Calculated properties

Compound, Space group, System, Functional, Remark, Average outward displacement of the defect's nearest neighbors [Å], Maximum host-atom displacement [Å]
Ti4GaSiC2, "P-6m2, hexagonal", "neutral gallium-on-titanium antisite defect (site 2 of 2), 32-atom simulation cell", r2SCAN, -, 0.045, 0.046
Sr2CaZn3Sn4, "P-4m2, tetragonal", "neutral zinc-on-tin antisite defect (site 2 of 3), 30-atom simulation cell", r2SCAN, -, -0.147, 0.165
TiRu6Al5, "I4/mmm, tetragonal", "neutral aluminum vacancy (site 1 of 3), 24-atom simulation cell", r2SCAN, -, -0.050, 0.075
Sn3Sb4, "P-43m, cubic", "neutral antimony-on-tin antisite defect, 28-atom simulation cell", PBEsol, -, 0.059, 0.078
Ba2CuGa7, "P4mm, tetragonal", "neutral barium vacancy (next to 4 Cu and 12 Ga), 30-atom simulation cell", r2SCAN, -, -0.082, 0.183
Mg3LaAl8, "P3, trigonal", "neutral magnesium-on-aluminum antisite defect (site 2 of 4), 36-atom simulation cell", r2SCAN, -, 0.054, 0.057
CaCuAs, "I41md, tetragonal", "neutral arsenic-on-copper antisite defect, 30-atom simulation cell", r2SCAN, -, 0.230, 0.275
HfTi2C3, "I4/mmm, tetragonal", "neutral hafnium vacancy, 30-atom simulation cell", r2SCAN, -, 0.061, 0.073
InGa4NAs4, "Cm, monoclinic", "neutral arsenic vacancy (site 4 of 4), 30-atom simulation cell", r2SCAN, -, -0.247, 0.545
Pt3Sn4, "R-3m, rhombohedral", "neutral platinum vacancy (next to 1 Pt and 7 Sn), 28-atom simulation cell", r2SCAN, -, -0.072, 0.160
Ga3PAs2, C222, "neutral As vacancy (site 1 of 3), 24-atom cell", r2SCAN, -, -0.159, 0.651
TiAl7, "Fm-3m, cubic", "neutral aluminum-on-titanium antisite defect, 32-atom simulation cell", r2SCAN, -, 0.014, 0.018
W2B, "I4/mcm, tetragonal", "neutral boron vacancy, 24-atom simulation cell", r2SCAN, -, -0.031, 0.055
HfZr3VN5, "I4mm, tetragonal", "neutral zirconium vacancy (site 2 of 3), 50-atom simulation cell", r2SCAN, not the ground state, 0.110, 0.142
MgMnPd14, "P4/mmm, tetragonal", "neutral palladium vacancy (site 5 of 5), 32-atom simulation cell", r2SCAN, -, -0.039, 0.074
La6SnSb, P4/mmm, "neutral Sn vacancy, 32-atom cell", r2SCAN, -, 0.097, 0.103